Computed values

r²SCAN gives Ir5Nd (P6/mmm, no. 191) a bulk modulus K of 247 GPa. r2SCAN+U predicts that CsUP2O8 (C2/m, no. 12) has an average Cs Bader charge of 0.93 e, an average U Bader charge of 3.04 e, an average P Bader charge of 3.87 e and an average O Bader charge of -1.46 e. r2SCAN+rVV10 predicts that SrV2O2F8 (C2/m) has a first-order pressure coefficient of the electronic gap of -62.9 meV/GPa, a theoretical bandgap volume deformation potential αV of 1.85 eV, a theoretical V(∂Eg^dir/∂V) of 1.85 eV and a bulk modulus under hydrostatic loading of 29.4 GPa. HSE06 gives Co5LiF12 (Cmmm, no. 65) a theoretical bandgap energy of 0.45 eV. r²SCAN predicts that GaInS3 (P61, no. 169) has a K/G of 1.71, a longitudinal wave speed cL of 3.83 km/s, a speed of sound (transverse waves) of 2.20 km/s, an average speed of sound of 2.44 km/s, a Debye temperature θD of 252 K and a lower limit of lattice thermal conductivity of 0.55 W m-1 K-1. r2SCAN+U gives HfCoLi4O6 (C2, no. 5) a Co–O nearest-neighbor distance of 1.90 angstrom, a Li–O nearest-neighbor distance of 1.96 angstrom and a Hf–O nearest-neighbor distance of 2.07 angstrom. r2SCAN+U+rVV10 gives MnAgBrCl6 (C2, no. 5) a theoretical bandgap energy of 0.23 eV. r²SCAN gives HfZr5Ru4 (P4/mmm) a Drude plasma frequency of 3.60 eV, an RMS Fermi velocity of 4.67 ×10⁵ m/s, a ρ0 × λ of 19.5 ×10⁻¹⁶ Ω m², a lowest plasma frequency ωp of 2.90 eV, a maximum plasma frequency of 3.90 eV and an electrical resistivity times electron mean free path (ρ·λ) for transport along the best axis of 16.5 ×10⁻¹⁶ Ω m². HSE06 predicts that Sc2BiBa3O9 (P-3m1, no. 164) has a theoretical bandgap energy of 0.00 eV. r²SCAN gives YNi4In (F-43m) an average Y Bader charge of 1.59 e, an average Ni Bader charge of -0.45 e and an average In Bader charge of 0.23 e. r²SCAN gives CoZr4Si (I422, no. 97) a ⟨V_Bader⟩(Zr) of 18.3 Å³, a ⟨V_Bader⟩(Co) of 19.1 Å³ and a ⟨V_Bader⟩(Si) of 22.1 Å³. r2SCAN+U gives RhNi2Cu3O6 (C2/m, no. 12) a product of resistivity and electron mean free path along the least favourable axis of 32.3 ×10⁻¹⁶ Ω m² and a current spin polarisation P of 100 %. r²SCAN predicts that ordered Ba0.75Sr0.25ClF (P4mm, no. 99) has a Sr–F nearest-neighbor distance of 2.53 angstrom, a Ba–F nearest-neighbor distance of 2.64 angstrom, a Sr–Cl nearest-neighbor distance of 3.08 angstrom and a Ba–Cl nearest-neighbor distance of 3.17 angstrom. r²SCAN gives FeSc5 (C2/m, no. 12) a formation energy from the elements of 0.05 eV atom⁻¹. r²SCAN predicts that Ru2MnLa2 (Immm, no. 71) has a ⟨V_Bader⟩(La) of 22.2 Å³, a ⟨V_Bader⟩(Mn) of 16.3 Å³ and a ⟨V_Bader⟩(Ru) of 24.1 Å³. r2SCAN+U gives Pu2Cs3Cl9 (R-3c, no. 167) an E_VBM − E_VBM(opposite spin) of 1.76 eV and a conduction band edge splitting ΔEc between spin channels of 1.57 eV.